DFT results

## Ir(acac)3 on the B-covered Ir(211) surface (B coverage 2.2 nm⁻²), 1.82 nm² cell, acac: acetylacetonate
optB88-vdW//rev-vdW-DF2 results
remark: the same calculation in rev-vdW-DF2 missed its lab check on clean surfaces
adsorption energy (negative if bound): -3.07 eV
change in adsorption energy from the clean surface (positive if weaker): 0.25 eV